Simulation summary

compound, symmetry, theory, E_f [eV atom⁻¹]
hexagonal B4ScV, P6/mmm, DFT-r2SCAN, -0.9